Simulation summary

Calculations on the reaction TiCl4 → TiCl3* + Cl* (dissociative adsorption) on pristine W(110) surface (1.13 nm² surface cell) with r2SCAN+rVV10 (remark: not checked against measurements) yield a reaction energy at the most stable site found, from separated reactants to product of -3.79 eV.
Calculations on the gas-phase reaction Zr(CH2tBu)(NMe2)3 → Zr(NMe2)3 + CH2tBu with a collision-limit estimate on PBE0-D3(BJ) (remark: not checked against measurements) yield a log10 of an upper bound on the high-pressure rate constant in s⁻¹ at 200 °C of -10.8, a log10 of an upper bound on the high-pressure rate constant in s⁻¹ at 300 °C of -5.4 and a log10 of an upper bound on the high-pressure rate constant in s⁻¹ at 400 °C of -1.6.
With DFT (r2SCAN), we obtain for an O atom (bonded to 1 In and 2 Ga; to 1 In and 3 Ga without the defect; 2.12 Å from the defect) at an O vacancy (charge 0; the missing O was bonded to 2 In and 1 Ga; nearest metals In at 1.7 Å, In at 2.3 Å, Ga at 2.4 Å, Ga at 3.1 Å and Zn at 3.5 Å) in amorphous In-Ga-Zn oxide (In:Ga:Zn = 3:1:2) (remark: such values missed their lab check; a learned potential made the glass; it may ionize in a larger cell) a nuclear quadrupole coupling constant C_Q of ¹⁷O of 3.58 MHz and an EFG tensor asymmetry of 0.82.
With binary-encounter-Bethe (BEB) theory on Hartree-Fock orbitals with an ωB97M-V threshold, we obtain for gaseous Mn(CO)4 (name: tetracarbonylmanganese) (remark: not checked against measurements; its ionization threshold is unsure; Hartree-Fock's electronic state may differ from DFT's; a ground state's spin is unsure) a maximum of the total ionization cross section σ_ion(E) for electron collisions of 13.0 Å² and an electron energy at the ionization cross section maximum of 98 eV.